Crystal & Symmetry & System & Theory & Result \\
\hline
BiS2 & C2/m & +0.8% uniaxial strain along [100] & GGA-PBEsol & hole mass (harmonic mean over directions) 0.302 m_e; energy relative to the unstrained cell 0.385 meV/atom; uniaxial stress, positive in tension 0.692 GPa \\
MoSiC$_2$ & P3m1 & - & r²SCAN & density 5.347 g/cm³; mean distance to the nearest neighbour 1.919 Å; lattice constant a 3.108 Å; lattice constant c 10.99 Å; mean distance from the Mo site to its 4 nearest neighbours 2.037 Å \\